| Compound | Space group | Method | Result |
|---|---|---|---|
| Sr-Cu-Zn compound SrCu2Zn3 | Cmcm | r2SCAN meta-GGA | DOS(EF) 0.38 per eV per atom |
| Ba4FeIr2O10 | Cmc21 | r²SCAN+U | EFG tensor eigenvalue Vzz for Fe -4.24 ×10²¹ V/m²; Fe quadrupolar asymmetry parameter ηQ 0.01 |